DFT results

* BeCd3O4 (Pmn21), CB electrons: r²SCAN + spin-orbit coupling (remark: The undoped crystal's own electrons and holes change the coefficient by 10 μV/K or more up to 10¹⁸ per cm³ at 900 K, and the second set's often at heavier doping and lower temperature too. Those values hang on the gap, and on giving electrons and holes the same relaxation time. r2SCAN usually makes a gap too narrow. HSE06 gives these bands a gap of 1.84 eV) Seebeck coefficient at 300 K (doping 1e+18 per cm³) -285 μV/K, Seebeck coefficient at 300 K (doping 1e+19 per cm³) -116 μV/K, Seebeck coefficient at 300 K (doping 1e+20 per cm³) -33 μV/K
* InSSb (C2/m), hole carriers: HSE06 + spin-orbit coupling Seebeck coefficient at 300 K (doping 1e+18 per cm³) 470 μV/K, Seebeck coefficient at 300 K (doping 1e+19 per cm³) 276 μV/K, Seebeck coefficient at 300 K (doping 1e+20 per cm³) 110 μV/K, Seebeck coefficient at 300 K (doping 1e+21 per cm³) 32 μV/K
* Bi2La2O12Ti3 (Fmm2), CB electrons: r²SCAN + spin-orbit coupling Seebeck coefficient at 300 K (doping 1e+18 per cm³) -459 μV/K, Seebeck coefficient at 300 K (doping 1e+19 per cm³) -261 μV/K, Seebeck coefficient at 300 K (doping 1e+20 per cm³) -76 μV/K, Seebeck coefficient at 300 K (doping 1e+21 per cm³) -33 μV/K
* chalcopyrite As2GeMg, hole carriers: HSE06 + spin-orbit coupling Seebeck coefficient at 300 K (doping 1e+18 per cm³) 364 μV/K, Seebeck coefficient at 300 K (doping 1e+19 per cm³) 196 μV/K, Seebeck coefficient at 300 K (doping 1e+20 per cm³) 105 μV/K, Seebeck coefficient at 300 K (doping 1e+21 per cm³) 42 μV/K
* BiCuLa2S5 (Pnma), hole carriers: r²SCAN + spin-orbit coupling (remark: The undoped crystal's own electrons and holes change the coefficient by 10 μV/K or more up to 10¹⁸ per cm³ at 900 K, and the second set's often at heavier doping and lower temperature too. Those values hang on the gap, and on giving electrons and holes the same relaxation time. r2SCAN usually makes a gap too narrow. HSE06 gives these bands a gap of 1.56 eV) Seebeck coefficient at 300 K (doping 1e+18 per cm³) 550 μV/K, Seebeck coefficient at 300 K (doping 1e+19 per cm³) 356 μV/K, Seebeck coefficient at 300 K (doping 1e+20 per cm³) 194 μV/K, Seebeck coefficient at 300 K (doping 1e+21 per cm³) 110 μV/K
* GeSc4Te4 (C2/m), hole carriers: HSE06 + spin-orbit coupling Seebeck coefficient at 300 K (doping 1e+18 per cm³) -21 μV/K, Seebeck coefficient at 300 K (doping 1e+19 per cm³) -20 μV/K, Seebeck coefficient at 300 K (doping 1e+20 per cm³) -10 μV/K, Seebeck coefficient at 300 K (doping 1e+21 per cm³) 12 μV/K
* natisite-type GeNa2O5Ti, CB electrons: r²SCAN + spin-orbit coupling Seebeck coefficient at 300 K (doping 1e+18 per cm³) -738 μV/K, Seebeck coefficient at 300 K (doping 1e+19 per cm³) -540 μV/K, Seebeck coefficient at 300 K (doping 1e+20 per cm³) -344 μV/K, Seebeck coefficient at 300 K (doping 1e+21 per cm³) -160 μV/K
* α-I2Zr, hole carriers: r²SCAN + spin-orbit coupling (remark: The undoped crystal's own electrons and holes change the coefficient by 10 μV/K or more up to 10¹⁸ per cm³ at 300 K, up to 10²⁰ at 600 K and up to 10²⁰ at 900 K, and the second set's often at heavier doping and lower temperature too. Those values, of which some even have their sign reversed, hang on the gap, and on giving electrons and holes the same relaxation time. r2SCAN usually makes a gap too narrow. HSE06 gives these bands a gap of 0.64 eV) Seebeck coefficient at 300 K (doping 1e+18 per cm³) 422 μV/K, Seebeck coefficient at 300 K (doping 1e+19 per cm³) 331 μV/K, Seebeck coefficient at 300 K (doping 1e+20 per cm³) 151 μV/K, Seebeck coefficient at 300 K (doping 1e+21 per cm³) 41 μV/K